Simulation summary

Q: What does PBE give for the (11-20) surface of FePd [R-3m] (6.7 Å film)?
A: The workfunction is 4.4 eV.

Task: estimate the PBE result for a (100)-oriented surface of D022 titanium trialuminide (7.7 Å slab).
Answer: workfunction 4.3 eV

Q: What does PBEsol give for a (110)-oriented surface of intermetallic IrCo₂Ga₃ [P4/mmm] (6.2 Å slab)?
A: The workfunction is 5.0 eV.

Task: estimate the PBEsol result for a (001) thin film of In (indium metal) (film thickness ~11 Å).
Answer: workfunction 4.1 eV

Task: estimate the PBE result for the (100) surface of Rh2GeSi [Pmn21] (8.0 Å film).
Answer: workfunction 4.7 eV

Q: What does PBE give for a (110)-oriented surface of intermetallic Co₂PdNi [Pmmm] (4.2 Å slab)?
A: The workfunction is 4.9 eV.

Q: What does PBEsol give for a (100)-oriented surface of RuPdGe₂ (ruthenium palladium germanide) [P2₁] (9.7 Å slab)?
A: The workfunction is 4.5 eV.

Task: estimate the WC result for a (101̄0)-oriented surface of HfTi₂CN₂ [P3̄m1] (5.3 Å slab).
Answer: workfunction 3.6 eV

Q: What does PBE give for a (100)-oriented surface of intermetallic InGa₂Bi₃ [I4̄m2] (9.3 Å slab)?
A: The workfunction is 4.0 eV.

Q: What does PBEsol give for the (0001) surface of alpha-Ti [P63/mmc] (20.9 Å film)?
A: The workfunction is 4.5 eV.
In experiments on it, the work function is 4.45 eV (hcp, (0001) face).

Task: estimate the PBE result for a (110)-oriented surface of intermetallic AuIn₂ [Fm3̄m] (9.2 Å slab).
Answer: workfunction 4.1 eV

Task: estimate the PBE result for a (112̄0)-oriented surface of intermetallic AuInSn [P3m1] (9.4 Å slab).
Answer: workfunction 4.2 eV